According to r²SCAN+rVV10, Zr$_3$Pd$_4$As$_4$ (I$\bar{4}$2m) has a volume of 20.1 Å³/atom.